Calculated properties

formula & symmetry & functional & remark & result \\
\hline
ordered MgSiP0.5Sb1.5 & C2, No. 5 & hybrid DFT (HSE06) & - & hole mass (harmonic mean over directions) 0.235 m_e \\
ordered Mg0.25Cd0.25Hg0.5S & I-42m, No. 121 & DFT (LDA) & - & hole mass (harmonic mean over directions) 0.205 m_e \\
ordered MgSe0.6Te0.4 & R3m, No. 160 & DFT (r2SCAN) & - & hole mass (harmonic mean over directions) 0.570 m_e \\
PtTeO4 & I-4 & mBJ & doubtful & hole mass (harmonic mean over directions) 3.155 m_e \\
Cd2HgBe2S5 & R3m & DFT-PBEsol & - & hole mass (harmonic mean over directions) 0.512 m_e \\
BCa2ClN2 & R-3m, No. 166 & MS-B86bl & doubtful & hole mass (harmonic mean over directions) 4.724 m_e \\
ordered K2NaP0.5Sb0.5 & P-6m2, No. 187 & DFT-PBEsol & - & hole mass (harmonic mean over directions) 0.531 m_e; shear modulus (Hill average) 10.24 GPa; Young's modulus (Hill average) 25.53 GPa; elastic constant C11 33.26 GPa; elastic constant C12 12.01 GPa \\
BiSSb3SeTe4 & Cm, No. 8 & rVV10 & - & hole mass (harmonic mean over directions) 0.189 m_e; highest zone-centre vibration of the computed cell 188.4 cm⁻¹; energy of mixing from Sb4SSeTe4 and Bi4SSeTe4 in the Cm structure 5.692 meV/atom \\